crystal  space group  case  theory  remark  result
theta-Al2O3  C2/m  Hf on Al's site next to Si on Al's site, in its lowest form at each charge  DD-r²SCAN  not checked against measurements  lowest eigenvalue of the elastic dipole tensor in charge state -2, with the Fermi level at the VBM (positive for lattice expansion) 14.4 eV; middle eigenvalue of the elastic dipole tensor, charge state -2, EF at the valence band maximum (positive for lattice expansion) 17.7 eV; largest elastic dipole eigenvalue at charge -2, Fermi energy at the valence-band maximum (positive if the lattice expands) 33.8 eV
4H-SiC  -  B-Mg pair (B_C–Mg_Si), ground-state configuration in each charge state  HSE06 hybrid DFT  the pair may not be bound; not checked against measurements  lowest eigenvalue of the elastic dipole tensor in charge state -3, with the Fermi level at the VBM (positive for lattice expansion) 17.7 eV; middle eigenvalue of the elastic dipole tensor, charge state -3, EF at the valence band maximum (positive for lattice expansion) 17.7 eV; largest elastic dipole eigenvalue at charge -3, Fermi energy at the valence-band maximum (positive if the lattice expands) 22.4 eV
cubic Y2O3  Ia-3  N on O's site next to N on O's site, in its lowest form at each charge  r2SCAN meta-GGA  depends on the cell's size; not checked against measurements  lowest eigenvalue of the elastic dipole tensor in charge state +4, with the Fermi level at the VBM (positive for lattice expansion) 7.5 eV; middle eigenvalue of the elastic dipole tensor, charge state +4, EF at the valence band maximum (positive for lattice expansion) 14.0 eV; largest elastic dipole eigenvalue at charge +4, Fermi energy at the valence-band maximum (positive if the lattice expands) 19.1 eV
2H-AlN  -  C-Ga pair (C_N–Ga_Al), ground-state configuration in each charge state  r2SCAN meta-GGA  not checked against measurements  minimum principal component of the elastic dipole tensor for q = 0 (positive = expansive) 3.8 eV; middle principal value of the elastic dipole tensor Pij at q = 0 (positive = expands the crystal) 8.9 eV; largest principal value of the elastic dipole tensor in charge state 0 (positive for lattice expansion) 9.6 eV
alpha-quartz SiO2  P3221, no. 154  C-Sn pair (C_O–Sn_Si), ground-state configuration in each charge state  r2SCAN meta-GGA  the supercell may bias an open shell's anisotropy; not checked against measurements  lowest eigenvalue of the elastic dipole tensor in charge state -1, with the Fermi level at the VBM (positive for lattice expansion) 1.9 eV; middle eigenvalue of the elastic dipole tensor, charge state -1, EF at the valence band maximum (positive for lattice expansion) 4.5 eV; largest elastic dipole eigenvalue at charge -1, Fermi energy at the valence-band maximum (positive if the lattice expands) 11.2 eV
o-HfO2  Pca21, no. 29  N-Sc pair (N_O–Sc_Hf), ground-state configuration in each charge state  r2SCAN meta-GGA  the supercell may bias an open shell's anisotropy; not checked against measurements  lowest eigenvalue of the elastic dipole tensor in charge state +3, with the Fermi level at the VBM (positive for lattice expansion) 2.6 eV; middle eigenvalue of the elastic dipole tensor, charge state +3, EF at the valence band maximum (positive for lattice expansion) 10.1 eV; largest elastic dipole eigenvalue at charge +3, Fermi energy at the valence-band maximum (positive if the lattice expands) 16.6 eV
wurtzite ZnO  P63mc, no. 186  In-N pair (In_Zn–N_O), ground-state configuration in each charge state  DD-r²SCAN  not checked against measurements  lowest eigenvalue of the elastic dipole tensor in charge state +1, with the Fermi level at the VBM (positive for lattice expansion) 6.3 eV; middle eigenvalue of the elastic dipole tensor, charge state +1, EF at the valence band maximum (positive for lattice expansion) 11.3 eV; largest elastic dipole eigenvalue at charge +1, Fermi energy at the valence-band maximum (positive if the lattice expands) 11.9 eV
HfSiO4  I41/amd, no. 141  Ti-H pair (Ti_Hf–H_i), ground-state configuration in each charge state  HSE06 hybrid DFT  the pair may not be bound; the supercell may bias an open shell's anisotropy; not checked against measurements  lowest eigenvalue of the elastic dipole tensor in charge state -2, with the Fermi level at the VBM (positive for lattice expansion) -2.6 eV; middle eigenvalue of the elastic dipole tensor, charge state -2, EF at the valence band maximum (positive for lattice expansion) 4.3 eV; largest elastic dipole eigenvalue at charge -2, Fermi energy at the valence-band maximum (positive if the lattice expands) 13.8 eV
ordered Hf0.5Zr0.5O2  Pc, no. 7  La-vacancy pair (La_Hf–Vac_O), ordered alloy, ground-state structure in each charge state  HSE06 hybrid DFT  not checked against measurements  lowest eigenvalue of the elastic dipole tensor in charge state +1, with the Fermi level at the VBM (positive for lattice expansion) 8.4 eV; middle eigenvalue of the elastic dipole tensor, charge state +1, EF at the valence band maximum (positive for lattice expansion) 12.7 eV; largest elastic dipole eigenvalue at charge +1, Fermi energy at the valence-band maximum (positive if the lattice expands) 14.7 eV
c-BN  -  P interstitial defect, at the energy minimum of the migration path  r2SCAN meta-GGA  a rival form or path lies close; not checked against measurements  lowest eigenvalue of the elastic dipole tensor in charge state +1, with the Fermi level at the VBM (positive for lattice expansion) 22.3 eV; middle eigenvalue of the elastic dipole tensor, charge state +1, EF at the valence band maximum (positive for lattice expansion) 36.7 eV; largest elastic dipole eigenvalue at charge +1, Fermi energy at the valence-band maximum (positive if the lattice expands) 65.3 eV
hexagonal GaN  -  As-Fe pair (As_N–Fe_Ga), ground-state configuration in each charge state  r2SCAN meta-GGA  not checked against measurements  minimum principal component of the elastic dipole tensor for q = 0 (positive = expansive) 19.6 eV; middle principal value of the elastic dipole tensor Pij at q = 0 (positive = expands the crystal) 21.8 eV; largest principal value of the elastic dipole tensor in charge state 0 (positive for lattice expansion) 21.8 eV
beta-Ga2O3  C2/m, no. 12  Li-Si pair (Li_Ga–Si_Ga), ground-state configuration in each charge state  HSE06 hybrid DFT  the supercell may bias an open shell's anisotropy; not checked against measurements  minimum principal component of the elastic dipole tensor for q = 0 (positive = expansive) -6.7 eV; middle principal value of the elastic dipole tensor Pij at q = 0 (positive = expands the crystal) -3.3 eV; largest principal value of the elastic dipole tensor in charge state 0 (positive for lattice expansion) -0.5 eV
β-Si3N4  P63/m  Al on Si's site next to C on Si's site, in its lowest form at each charge  r2SCAN meta-GGA  the supercell may bias an open shell's anisotropy; not checked against measurements  minimum principal component of the elastic dipole tensor for q = 0 (positive = expansive) -12.1 eV; middle principal value of the elastic dipole tensor Pij at q = 0 (positive = expands the crystal) -2.6 eV; largest principal value of the elastic dipole tensor in charge state 0 (positive for lattice expansion) 12.5 eV
monoclinic ZrO2  P21/c, no. 14  Nb-O pair (Nb_Zr–O_i), ground-state configuration in each charge state  r2SCAN meta-GGA  not checked against measurements  lowest eigenvalue of the elastic dipole tensor in charge state -1, with the Fermi level at the VBM (positive for lattice expansion) -6.6 eV; middle eigenvalue of the elastic dipole tensor, charge state -1, EF at the valence band maximum (positive for lattice expansion) -4.2 eV; largest elastic dipole eigenvalue at charge -1, Fermi energy at the valence-band maximum (positive if the lattice expands) 4.0 eV
rhombohedral LaAlO3  -  S interstitial defect, at the energy minimum of the migration path  DFT (PBEsol)  rough, as the host's stress is far from linear; a rival form or path lies close; not checked against measurements  lowest eigenvalue of the elastic dipole tensor in charge state +2, with the Fermi level at the VBM (positive for lattice expansion) 17.7 eV; middle eigenvalue of the elastic dipole tensor, charge state +2, EF at the valence band maximum (positive for lattice expansion) 22.8 eV; largest elastic dipole eigenvalue at charge +2, Fermi energy at the valence-band maximum (positive if the lattice expands) 36.8 eV
ZrSiO4  I41/amd, no. 141  Al-F pair (Al_Si–F_O), ground-state configuration in each charge state  r2SCAN meta-GGA  not checked against measurements  minimum principal component of the elastic dipole tensor for q = 0 (positive = expansive) 2.1 eV; middle principal value of the elastic dipole tensor Pij at q = 0 (positive = expands the crystal) 6.1 eV; largest principal value of the elastic dipole tensor in charge state 0 (positive for lattice expansion) 11.4 eV